## rhombohedral YIn(BO₃)₂ (space group #148)
r²SCAN results
shear modulus G: 67 GPa
Young modulus: 176 GPa

## tetragonal Ti₃Mn₂ (space group #139)
r2SCAN+rVV10 results
V/N: 14.1 A^3/atom

## orthorhombic HfAsSe (space group #71)
r2SCAN+D4 results
bulk modulus K: 107 GPa

## orthorhombic manganese(II) oxide (space group #61)
r2SCAN+U results
magnetization M: 0.00 Bohr magnetons per atom

## orthorhombic SrLuCuTe₃ (space group #63)
r2SCAN+rVV10 results
magnetization M: 0.00 Bohr magnetons per atom

## monoclinic iron orthotitanate (space group #12)
r2SCAN+U results
bulk modulus K: 175 GPa
measured: Fe2TiO4 (spinel, Fd-3m): bulk modulus 147 GPa

## monoclinic InRhTiO₅ (space group #9)
r²SCAN results
V/N: 11.5 A^3/atom

## PbAuInO5 (space group P4212)
r2SCAN+rVV10 results
E_f: -1.01 eV per atom

## CeCoC (space group P21/c)
r²SCAN results
bulk modulus K: 105 GPa

## orthorhombic Ni₂Pd₆Te (space group #65)
r²SCAN results
D_calc: 10.39 g cm⁻³
E_hull (compound itself excluded from the hull): 59 meV per atom
atomization energy per atom: 4.10 eV per atom
density of states at the Fermi level: 0.50 per eV per atom

## rhombohedral MgZr(SO₄)₃ (space group #161)
r²SCAN results
D_calc: 2.70 g cm⁻³
E_hull (compound itself excluded from the hull): -25 meV per atom
atomization energy per atom: 5.06 eV per atom

## hexagonal TaFe₂As₃ (space group #187)
r2SCAN+rVV10 results
magnetization M: 0.00 Bohr magnetons per atom

## triclinic HfW₄O₁₂ (space group #2)
HSE06 results
V/N: 12.2 A^3/atom

## orthorhombic Sr₃MgO₄ (space group #58)
r2SCAN+U results
V/N: 15.6 A^3/atom

## triclinic FeP₃N₆ (space group #1)
r2SCAN+rVV10 results
magnetization M: 0.00 Bohr magnetons per atom

## triclinic SrCrTiO₆ (space group #2)
r²SCAN results
D_calc: 3.90 g cm⁻³
E_hull (compound itself excluded from the hull): 54 meV per atom
atomization energy per atom: 5.76 eV per atom

## ε-FeO(OH) (space group Pmn21)
r2SCAN+U results
maximal altermagnetic spin-splitting energy: 0.44 eV
avg. altermagnetic splitting ΔE_avg: 0.089 eV
stabilization energy of the best altermagnetic state over the best non-altermagnetic state: 37.8 meV per magnetic atom

## Na7In2IO10 (space group C2/m)
r²SCAN results
D_calc: 4.54 g cm⁻³
E_hull (compound itself excluded from the hull): 52 meV per atom
atomization energy per atom: 3.68 eV per atom

## monoclinic Ni₄B₃ (space group #15), (112̄)-oriented surface, spin-unpolarized
r²SCAN results
vacuum work function: 4.95 eV

## tetragonal PtAl₄Ge₅ (space group #115)
r²SCAN results
D_calc: 5.41 g cm⁻³
E_hull (compound itself excluded from the hull): 101 meV per atom
atomization energy per atom: 4.15 eV per atom
density of states at the Fermi level: 0.28 per eV per atom

## BaMg2P2 (space group P-3m1)
r²SCAN results
magnetization M: 0.00 Bohr magnetons per atom

## monoclinic Pb₂MgIrO₆ (space group #12)
r²SCAN results
magnetization M: 0.00 Bohr magnetons per atom

## orthorhombic PdZrF₈ (space group #31)
r2SCAN+rVV10 results
D_calc: 4.80 g cm⁻³
E_hull (compound itself excluded from the hull): 40 meV per atom
atomization energy per atom: 4.45 eV per atom

## trigonal MoMn₃C₂ (space group #164)
r²SCAN results
magnetization M: 1.43 Bohr magnetons per atom